Os3ThP2 (space group P6/mmm, #191) by r2SCAN meta-GGA -> lattice mismatch strain on AlN(0001) (best symmetry-preserving match) 3.7 %, area of the smallest interface cell matching the AlN(0001) substrate to within 2% 109 Å², epitaxial strain on AlN(0001) (best simple match) 3.7 %